Calculated properties

| formula | space group | system | method | remark | result |
|---|---|---|---|---|---|
| zinc-blende Si$_{0.5}$Ge$_{0.5}$ | - | substitutional gold on the silicon site (AuSi), an ordered alloy, net spin 0 μB at charge -1 and 1 μB at charge -2 | HSE06 | the spin is unsure; the same atoms are lower as another defect; such values missed their lab check | reorganisation energy λ for q = -1, starting at the q = -2 equilibrium geometry 0.10 eV; Huang-Rhys parameter for charge state -1, from the relaxed geometry of charge state -2 7.0; ħΩ (charge -1, -1/-2 configuration coordinate) 15 meV; reorganisation energy λ for q = -2, starting at the q = -1 equilibrium geometry 0.10 eV; Huang-Rhys parameter for charge state -2, from the relaxed geometry of charge state -1 7.0; ħΩ (charge -2, -1/-2 configuration coordinate) 14 meV |
| reaction MoH2(Cp)* → MoH(Cp)* + H* on Mo/Si-terminated tetragonal MoSi2(110) | - | - | optB88-vdW//rev-vdW-DF2 | the same calculation in rev-vdW-DF2 missed its lab check | activation energy (E$_{a}$) relative to the adsorbed reactant state 0.38 eV |
| bare (10$\bar{1}$0) face of beta-Si$_{3}$N$_{4}$ | - | C atom (in C2H3O2; bonded to 3 H and C) of reacted acetic acid (split into C2H3O2 (on Si) and H (on N)), coverage 0.76 per nm² | PBEsol ΔSCF on r2SCAN+rVV10 geometries | its lab check passed, but had no case like this; other products may be lower; less sure, as electrons probably drifted into a level that the hole pulls down | C 1s binding energy (referenced to the vacuum level of the adsorbate-free surface, calibrated to one measured line) 292.47 eV |
| the aqueous cleavage of the Si-N bond of Si(NH2)3-N(SiH3)2 (a cluster model of silicon nitride) by F⁻ with NH4⁺ | - | 3 further explicit waters, etchant at 1 mol/L, its parts already together, associative path | r2SCAN-D4/SMD//B3LYP-D4 | this method missed its lab check; probably overstates the barrier, as another protonated group would leave first; ωB97M-V's Si-N barriers are far below those from measured etch rates | log₁₀(k$_{TST}$/s⁻¹) per bond (25 °C, [preassociated etchant] = 1 M) 1.3 |
| metathesis reaction BBr$_{3}$ + Al(C$_{2}$H$_{5}$)$_{3}$ → BBr$_{2}$CH$_{2}$CH$_{3}$ + Al(C$_{2}$H$_{5}$)$_{2}$Br in the gas phase | - | - | ωB97M-V//ωB97X-D3(BJ) | not checked against measurements | activation enthalpy at 298 K relative to the separated reactants on the singlet surface -5.1 kJ/mol |
| decomposition of surface-bound SiH$_{3}$Cl to surface-bound SiH$_{3}$ and Cl on Si-terminated PtSi(011) (b < a < c) bearing an Si precoverage of 15.8 per nm² | - | 1.58 nm² cell | RPBE//rev-vdW-DF2 | the search may have missed a lower arrangement of the layer; the reactant is unbound in this method, so this means little | activation energy (E$_{a}$) relative to the adsorbed reactant state 0.50 eV |
| rutile tin(IV) oxide | - | Re-for-Sn substitution, charge +2, spin 1/2, about D2h symmetry, nucleus: Re with 6 O at 1.89 to 1.94 Å, part of the defect and with the most spin | DD-PBE0 on HSE06 geometries | - | N↑ − N↓ in the atom's Voronoi cell 0.765 electrons |
| the reaction Sc(MeCp)3(g) + 3/2 [AlI3]2(g) + 3 H2(g) → Al3Sc(s) + 3 cyclo[C(CH2)CHCHCHCH](g) + 9 HI(g) | - | - | CCSD(T) with measured sublimation enthalpies and rev-vdW-DF2's formation energy of the solid | - | ΔH(298 K) of reaction 15.48 eV |
| a Si vacancy near the interface of HfO2/SiO2 on Si0.5Ge0.5(001) strained to Si | - | 7.4 Å into the Si0.5Ge0.5 from interface 1, the upper (001) face of Si0.5Ge0.5 against SiO2, at a site bonded to 4 Si | TASK | one site in one model; one charge is only metastable; the defect moves or rebonds away from this site; a nearby site is lower; a lower state of another sort isn't counted; its rebonding leaves an atom further out short of a bond; not converged with the cell's size; the same calculation in HSE06 missed its lab check | thermodynamic charge-state transition energy (+1/0) from the valence band top of Si$_{0.5}$Ge$_{0.5}$ 0.99 eV; thermodynamic charge-state transition energy (-1/-2) from the valence band top of Si$_{0.5}$Ge$_{0.5}$ -0.55 eV |
| Ge(100)(2×1) with two H atoms per dimer (one on each Ge) | - | etch step (*Ge)GeI3 → *GeI + GeI2(g) (GeI2 leaving; once the site has reacted with 2 HI), 1.28 nm² cell | transition-state theory on HSE06-D3(BJ)//r2SCAN+rVV10 | r2SCAN+rVV10 missed its lab check on barriers; the products lie above the transition state | log10(k/s⁻¹) for barrier crossing at 25 °C 3.4; log10(k/s⁻¹) for barrier crossing at 250 °C 7.5; log10(k/s⁻¹) for barrier crossing at 600 °C 9.7 |
| bare CoSi2(111), ending in a Si-Co-Si trilayer | - | ordered monolayer of the carboxylic acid C9H18O2 (R-COOH → RCOO* + ½ H2, R = octyl), 3.28 molecules per nm², 2 per cell | rev-vdW-DF2 | not checked against measurements | grafting energy per molecule from the vapour onto the ungrafted surface (favourable when negative) -1.55 eV; grafting energy per unit area from the vapour onto the ungrafted surface (negative = favourable) -5.1 eV/nm²; work function of the bare surface 5.32 eV |
| near-interface Si dangling bond (N3 backbonds) + NH$_{2}$, Si$_{3}$N$_{4}$ on polar GaN | - | 5.1 Å into the amorphous Si3N4 from interface 2, the N face, (000-1), of GaN against Si3N4 | r2SCAN | one site in one model; the site was built around H, so may be tight; a lower structure may be missing; not checked against measurements | energy of the passivation reaction with N$_{2}$ and H$_{2}$ molecules as atom reservoirs, Fermi level at the mid-gap of GaN, exothermic < 0 -2.75 eV; NH$_{3}$-based passivation reaction energy with 1/2 H$_{2}$ by-product (negative if exothermic), Fermi energy at mid-gap of GaN -1.76 eV |
| HfO$_{2}$ | Pca2$_{1}$ | carbon–titanium complex (CO–TiHf), charge -1, spin 1/2, on the O site with 3 Hf at a mean 2.10 Å, about C1 symmetry, nucleus: O with 4 Hf at 2.13 to 2.25 Å, 2.86 Å from the atom with the most spin | HSE06 | this charge is never the stable one; the electron may be partly the host's own | ¹⁷O HFC principal value A$_{ii}$ (lowest in magnitude) -6.53 MHz; ¹⁷O HFC principal value A$_{ii}$ (second largest in magnitude) -6.59 MHz; ¹⁷O HFC principal value A$_{ii}$ (greatest in magnitude) -15.9 MHz; core-polarisation term of the isotropic ¹⁷O HFCC 2.27 MHz |
| α-cristobalite SiO2(101) with 4.9 single silanols per nm² | - | loss peak (mostly the O-H stretch of OH bonded to Hf; the lower in wavenumber of 2 such) in the infrared difference spectrum (after less before, reacting groups only, field normal to the surface, 20 cm-1 line width) of the step Hf-O-H* + InMe3 → Hf-O-InMe2* + CH4 (earlier: HfCl4 binds at O-H and loses Cl as HCl, then H2O replaces the grafted group's Cl with OH, releasing HCl (three times)), 1.6 nm² cell | r2SCAN+rVV10 | not checked against measurements; the product may have lower forms | IR intensity loss per cell (equivalent single line of the same peak height) 19 km/mol |
| wurtzite AlN | - | substitutional vanadium on the aluminum site, charge 0, spin 1, about C3v symmetry, nucleus: Al with 4 N at 1.88 to 1.90 Å, 3.05 Å from the atom with the most spin, mean of 3 alike | HSE06 | the isotropic part lacks core polarization | isotropic component of the aluminum-27 hyperfine interaction 8.39 MHz; axial part b of the aluminum-27 hyperfine interaction (A∥ = A$_{iso}$ + 2b) 0.83 MHz |
| 4H-SiC | - | magnesium–silicon complex (MgSi–SiC), in its lowest form at each charge | HSE06 | not checked against measurements | ε(0/−1) − E$_{v}$ 1.49 eV; dε(0/-1)/dP, referenced to the VBM 14 meV/GPa; linear pressure coefficient of E$_{CBM}$ − ε(0/-1) -12 meV/GPa |
| bare Ta(110) | - | C atom (in C4F2; bonded to F and C, and to 3 Ta of the surface) of reacted hexafluorobutadiene (split into 4 × F (on Ta) and C4F2 (on Ta)), coverage 0.81 per nm² | PBEsol ΔSCF on r2SCAN+rVV10 geometries | its lab check passed, but had no case like this; other products may be lower | C 1s BE (vs. E$_{F}$, one-point calibration to experiment) 285.36 eV |
| β-Ga2O3 | C2/m | Mg on Ga's site next to a vacancy of Ga, on the Ga site with 4 O neighbours at a mean 1.84 Å and the Ga site with 6 O neighbours at a mean 2.00 Å, net spin 1 μB at charge +1 and 2 μB at charge 0, in a metastable form at charge +1 and 0 | HSE06 | the same atoms are lower as another defect; may be a broken-symmetry spin state; one charge is never the lowest (negative U); the pair isn't bound at some charges; the carrier's state changes on the way, so the curve is extrapolated; the carrier changes its orbital on the way; from an extrapolated curve; such barriers missed their lab check, and real ones can be far lower | classical barrier to electron trapping by the defect in charge state +1, from configuration-coordinate curves 1.01 eV |
| bilayer of PtSSe (Se-Pt-S from the bottom) on PtSSe (S-Pt-Se from the bottom) midway between AbC AbC and AbC BcA stacking | - | sites lettered from the bottom, anions in capitals | optB86b-vdW | not checked against measurements; sensitive to the choice of valence shells | relative energy with respect to AbC AbC stacking 28.86 meV per unit cell; perpendicular distance between facing atomic planes of neighbouring layers 3.155 angstrom |
| amorphous 3:1:1 indium-gallium-zinc oxide | - | In atom (bonded to 5 O; 3.69 Å from the defect) at an O vacancy with one H 4.0 Å away (charge -1; as H on metal; the missing O was bonded to 2 In and 2 Zn; the metals nearest to the vacant site are Ga at 1.6 Å, In at 1.6 Å, Zn at 2.1 Å, Ga at 3.2 Å and Zn at 3.4 Å) | LAK on r2SCAN geometries | such values missed their lab check, which had only other elements; a learned potential made the glass; it may ionize in a larger cell; metals trap two of the electrons, and in HSE06 such forms are almost never as stable as charge +1 | ¹¹⁵In C_Q -229 MHz |
| clean Ru(0001) | - | band of the scissor of CH2 bonded to three Ru (one mode per cell) at the reacting site after the step Me* → CH2* + H* (earlier: Me is adsorbed alone), 1.0 nm² cell | r2SCAN+rVV10 | such values missed their lab check in r2SCAN+rVV10; the product may have lower forms | wave number (harmonic) 1569 cm^-1; harmonic wavenumber ν̃ of the deuterated analogue (D instead of H) 1128 cm^-1 |
| polar orthorhombic (Pca21) ZrO2 with Lu on 6.25% of the cation sites and compensating vacancies on 1.56% of the O sites | - | (111) film at +2% biaxial strain, one quasi-random Zr30Lu2O63 cell, uniform polarization reversal with the polar and spacer layers swapping roles | r2SCAN+rVV10 | - | saddle-point volume per cation site 34.67 Å³; calculated energy band gap (at the transition state) 4.06 eV |
| gaseous SiH3F | - | name: fluorosilane | G0W0@ωB97X-D3(BJ)//ωB97X-D3(BJ) | - | E$_{B}$ of occupied level 1 (numbered from the HOMO, degenerate levels grouped) 13.0 eV; E$_{B}$ of occupied level 2 (numbered from the HOMO, degenerate levels grouped) 16.3 eV; E$_{B}$ of occupied level 3 (numbered from the HOMO, degenerate levels grouped) 16.3 eV; E$_{B}$ of occupied level 4 (numbered from the HOMO, degenerate levels grouped) 19.5 eV |
| gaseous HfH(vinyl)3 | - | name: hydridotrivinylhafnium | binary-encounter-Bethe (BEB) theory on G0W0 levels//ωB97X-D3(BJ) | not checked against measurements | Maxwellian-averaged ionization rate coefficient at an electron temperature of 2 eV 8.3e-16 m³/s; Maxwellian-averaged ionization rate coefficient at an electron temperature of 3 eV 6.1e-15 m³/s; Maxwellian-averaged ionization rate coefficient at an electron temperature of 5 eV 3.6e-14 m³/s; Maxwellian-averaged ionization rate coefficient at an electron temperature of 10 eV 1.7e-13 m³/s |
| Al$_{3}$Ni$_{2}$ | P$\bar{3}$m1 | freestanding nanowire (growth direction [2$\bar{1}$$\bar{1}$0], diameter 0.46 nm), 5 atoms per repeat, as Al3Ni2 | r2SCAN | - | bond deficit of the ideal cut normalised to the bulk bond count (r$_{cut}$ = 2.91 Å) 50 %; ratio of undercoordinated to total atoms N$_{uc}$/N$_{tot}$ for the ideal bulk truncation 100 % |
| amorphous In-Zn mixed oxide with a molar In-to-Zn ratio of 1:2 | - | In atom (bonded to 5 O and 1 H; to 5 O without the defect; 1.94 Å from the defect) at an O vacancy holding one H (charge +1; as H on metal; the missing O was bonded to 2 In and 2 Zn; nearest metals Zn at 1.9 Å, In at 2.0 Å, Zn at 2.3 Å, In at 2.4 Å and Zn at 3.3 Å) | LAK on r2SCAN geometries | such values missed their lab check, which had only other elements; a learned potential made the glass | ¹¹⁵In C_Q 236 MHz |
| C | Fd$\bar{3}$m | beryllium–oxygen complex (BeC–OC), charge +1, spin 1/2, about Cs symmetry, nucleus: C with 3 C at 1.50 to 1.51 Å and 1 Be at 1.75 Å, with the most spin | PBEsol on HSE06 geometries | - | A$_{iso}$(¹³C) 40.0 MHz; dipolar part of the ¹³C hyperfine interaction, (A∥ − A$_{iso}$)/2 27.4 MHz; N↑ − N↓ in the atom's Voronoi cell 0.223 electrons |
| hafnon (HfSiO$_{4}$) | - | substitutional zinc on the hafnium site (ZnHf), net spin 0 μB at charge 0 and 1 μB at charge -1, in a metastable form at charge -1 | HSE06 | a lower electronic state was found; one charge is never the lowest (negative U); one vibration describes it poorly; such values missed their lab check | Huang-Rhys parameter for charge state 0, from the relaxed geometry of charge state -1 26; ħΩ (charge 0, 0/-1 configuration coordinate) 85 meV; Huang-Rhys parameter for charge state -1, from the relaxed geometry of charge state 0 160; ħΩ (charge -1, 0/-1 configuration coordinate) 29 meV |
| clean monoclinic ZrO$_{2}$($\bar{1}$11) slab | - | surface O atom (bonded to 2 Zr, and to Si of the adsorbate; 0.1 Å above the adsorbate-free surface's top heavy atom) beside intact adsorbed SiH(NMe2)3, coverage 0.75 per nm² | HSE06 ΔSCF on r2SCAN+rVV10 geometries | its lab check passed, but had no case like this | O 1s binding energy (referenced to the vacuum level of the adsorbate-free surface, calibrated to one measured line) 535.26 eV; O 1s binding energy shift relative to the substrate peak 0.08 eV |
| the reaction Rh(CH2CHCH2)(CO)2* + H* → Rh(CO)2* + CH3CHCH2* on Rh(211) precovered with 11.2 H per nm² | - | 1.07 nm² cell | harmonic transition-state theory on rev-vdW-DF2 | this method missed its lab check on clean surfaces' barriers; the layer rearranges into a higher form than its reference, and a lower one may exist; the barrier may be too low, as DFT didn't follow the whole path; DFT didn't follow the whole path; may be too fast, as any rise to the separated fragments isn't counted | log10(k$_{f}$/s⁻¹) at 200 °C, per site at unit coverages 4.2; log10(k$_{f}$/s⁻¹) at 300 °C, per site at unit coverages 5.9; log10(k$_{f}$/s⁻¹) at 400 °C, per site at unit coverages 7.0 |
| amorphous 2:1:2 indium-gallium-zinc oxide | - | O atom (bonded to 1 In and 2 Ga; 2.73 Å from the defect) at an O vacancy (charge +2; the missing O was bonded to 2 In, 1 Ga and 1 Zn; nearest metals Zn at 2.0 Å, Ga at 2.5 Å, In at 2.6 Å, In at 2.7 Å and Ga at 2.8 Å) | HSE06 on r2SCAN geometries | such values missed their lab check; a learned potential made the glass | ¹⁷O C_Q 5.38 MHz |
| 2×1-reconstructed Si(001), otherwise H-terminated | - | reaction SiH2I2(g) → SiH2I* + I* (dissociative adsorption) at neighbouring atoms of two dimers in one row (bare Si and bare Si), 2.36 nm² cell | r2SCAN+rVV10 | - | d(Si–Si) at the TS (bond formed) 3.37 angstrom; R(I-Si) in the transition-state geometry, new bond 2.73 angstrom; transition-state interatomic distance of the Si–I bond broken in the reaction 2.56 angstrom; lower-bound estimate of the transition structure's imaginary frequency 76 cm^-1 |